First-principles data

Q: What does PET-MAD-S 1.6 (machine-learned potential) give for Li2AuSn (F-43m)?
A: The formation energy per atom is -0.55 eV atom⁻¹.

Task: estimate the LDA result for hexagonal TaMoS<sub>4</sub> (tantalum molybdenum sulfide) (No. 187).
Answer: formation energy per atom -1.32 eV atom⁻¹

Q: What does r²SCAN give for rhombohedral Hg-Sn-Bi compound HgSnBi<sub>2</sub> (No. 160) (remark: doubtful: it includes the strain energy of another functional's geometry)?
A: The formation energy per atom is 0.14 eV atom⁻¹.

Task: estimate the GGA-PBEsol result for tetragonal KAlSn<sub>2</sub>O<sub>6</sub> (potassium aluminum tin oxide) (No. 123).
Answer: formation energy per atom -1.43 eV atom⁻¹